β-trisilicon tetranitride [P6_3/m], V(N)–Si(N) complex, charge -3, spin 1/2, on the N site with 3 Si at a mean 1.74 Å and the N site with 3 Si at a mean 1.74 Å, about C1 symmetry, nucleus: Si with 2 N at 1.79 to 1.83 Å and 2 Si at 2.18 to 2.34 Å, 2.34 Å from the atom with the most spin by DD-PBE0 on HSE06 geometries (remark: the isotropic part lacks core polarization) -> ²⁹Si Fermi contact term -86.9 MHz, ²⁹Si dipolar hyperfine coupling T (A∥ = a_iso + 2T) -12.9 MHz
alpha-quartz SiO2 [P3221], interstitial Na, charge 0, spin 1/2, about C1 symmetry, nucleus: Si with 4 O at 1.69 to 1.76 Å, with the most spin by HSE06 (remark: this charge is never the stable one; the isotropic part lacks core polarization) -> ²⁹Si Fermi contact term -1149 MHz, ²⁹Si dipolar hyperfine coupling T (A∥ = a_iso + 2T) -42.6 MHz